Computed values

formula	symmetry	case	theory	remark	result
Al2Cu	C2/m	ε_biax = -0.5% in the (001) plane	EAM (force field)	-	energy relative to the unstrained cell 0.739 meV/atom; mean in-plane stress, positive in tension -1.758 GPa
V3CrO8	Cmmm	ε_biax = +0.5% in the (001) plane	revPBE	doubtful: it includes the strain energy of another functional's geometry	energy relative to the unstrained cell -2.861 meV/atom
ordered Sn0.5Si0.5O2	Cmmm	under biaxial strain of +1% in the (001) plane, other dimensions fixed	LDA	-	energy relative to the unstrained cell 3.163 meV/atom; mean in-plane stress, positive in tension 5.134 GPa
Ta6CN2	P312	-0.8% biaxial strain in the (10-10) plane	PET-OMAD-S (machine-learned potential)	-	energy relative to the unstrained cell 2.378 meV/atom; mean in-plane stress, positive in tension -3.744 GPa
ordered Sn0.4Ge0.6Se	C2/m	under biaxial strain of +2% in the (001) plane, other dimensions fixed	GGA-PBEsol	-	energy relative to the unstrained cell 8.202 meV/atom; mean in-plane stress, positive in tension 2.797 GPa
low cristobalite (silica)	-	-1.5% uniaxial deformation along [001]	non-SCC DFTB (tight binding)	-	energy relative to the unstrained cell 0.343 meV/atom; uniaxial stress, positive in tension -0.547 GPa
Co4NiSi10	Immm	ε_biax = +1.6% in the (001) plane	MACE-MPA-0 (machine-learned potential)	-	energy relative to the unstrained cell 6.586 meV/atom; mean in-plane stress, positive in tension 4.835 GPa
rutile titanium dioxide	-	ε_biax = +3% in the (100) plane	LDA	-	energy relative to the unstrained cell 18.14 meV/atom; mean in-plane stress, positive in tension 9.913 GPa
indium monosulfide	-	freestanding sheet, uniaxial strain of -0.75% in the sheet plane, transverse to the shortest primitive vector	PET-OMAD-S (machine-learned potential)	-	energy relative to the unstrained cell 0.303 meV/atom; uniaxial stress, positive in tension -0.390 N/m
SnGe3Si2N8	Pm	+0.5% biaxial strain in the (001) plane	PET-OMat-S (machine-learned potential)	-	energy relative to the unstrained cell 0.497 meV/atom; mean in-plane stress, positive in tension 1.289 GPa
marcasite-type ruthenium diarsenide	Pnnm	ε_biax = +2.4% in the (001) plane	GGA-PBE	-	energy relative to the unstrained cell 22.34 meV/atom; mean in-plane stress, positive in tension 8.170 GPa
Hg4GeS6	Cc	ε_biax = -1.5% in the (001) plane	GGA-PBE	-	energy relative to the unstrained cell 2.462 meV/atom; mean in-plane stress, positive in tension -0.978 GPa